Crystal, Symmetry, System, Theory, Result, observed
As1 F6 Na3, C2/m, compare: mixture, DFT-LDA, DFT-LDA atomic volume 13.16 Å³ per atom; LDA formation energy -2.636 eV atom⁻¹, -
BeGeN2, Pna21, -, r2SCAN meta-GGA, "r2SCAN full-QHA average linear CTE at room temperature 4.2 ×10⁻⁶ K⁻¹; absolute ratio of negative- to positive-Grüneisen mode contributions to thermal expansion at room temperature, calculated with r²SCAN 0.0 %", -
Li2MnVO4, Imma, -, r2SCAN+rVV10, E_form -2.39 eV atom⁻¹, -
scandium nickel arsenide (ScNiAs), F-43m, -, DFT (PBE), E_form -0.99 eV atom⁻¹, -
lanthanum beryllium hydride (LaBe2H7), P1, -, r2SCAN meta-GGA, formation energy ΔEcp relative to the most competing phases 29 meV per atom, -
F1 Pr2 S3, P2/m, -, r2SCAN meta-GGA, average volume per atom 21.6 Å³ per atom, -
barium beryllium iodide (BaBeI4), P4/nbm, -, r2SCAN+rVV10, average volume per atom 37.7 Å³ per atom, -
Br2 Hg3 Te2, I2_13, -, r2SCAN+rVV10, crystallographic density Dx 7.69 g/cm^3; formation energy ΔEcp relative to the most competing phases -57 meV per atom; energy of cohesion 1.87 eV atom⁻¹, "density = 7.59 g/cm³ (cubic, calculated from X-ray cell)"